Q: What does PBE give for BaSrNb2O6 [P4/mmm]?
A: The ρ is 6.147 g/cm3, the mean nearest-neighbour (NN) spacing is 2.212 Å, the a is 5.789 Å, the lattice constant c is 4.085 Å and the average distance from the Nb site to its 6 nearest neighbors is 2.045 Å.

Q: What does GW (G0W0 from PBE) give for Zn2GeSe3 [P3m1]?
A: The calculated minimum vertical band gap is 1.805 eV.

Q: What does GFN1-xTB (tight binding) give for Sn [Fm-3m]?
A: The energy relative to the β-Sn phase is -576.1 meV atom⁻¹.

Task: estimate the BLYP result for TiNb4VN6 (titanium niobium vanadium nitride) [Pmm2] (remark: doubtful: it includes the strain energy of another functional's geometry).
Answer: formation energy from the elements -1.01 eV atom⁻¹

Q: What does AM05 give for rock-salt YBi [Fm-3m]?
A: The formation energy from the elements is -0.95 eV atom⁻¹.
As measured, YBi (Fm-3m) has a formation enthalpy of -44 kcal/mol (NaCl type).

Q: What does PET-OMAD-S (machine-learned potential) give for ZnGeN2 [P-6m2]?
A: The lowest q = 0 optical phonon frequency ν_opt (minus sign if imaginary) is -244.5 cm⁻¹.

Q: What does LDA give for GeBi2S2Te2 [R3m] (at 1.5 GPa)?
A: The atomic volume is 25.5 Å3/atom.

Q: What does PBE give for rhombohedral BFO (10 GPa)?
A: The calculated bandgap energy is 0.82 eV.

Task: estimate the LDA result for a nanosheet of Ge2SSe.
Answer: EA 3.51 eV

Task: estimate the PBEsol result for Ag2TaNbO6 (silver tantalum niobium oxide) [Amm2] (remark: without LO-TO splitting).
Answer: highest-frequency Γ mode without LO–TO splitting 842 cm⁻¹

Q: What does PBE give for Lu2Ge2O5 [P-3m1] (6 GPa)?
A: The average electron effective mass is 0.35 mₑ.

Q: What does PBEsol+U give for In2Ti4CO [P-3m1]?
A: The average DOS within approximately ±0.2 eV of the Fermi level is 0.515 states/eV per atom.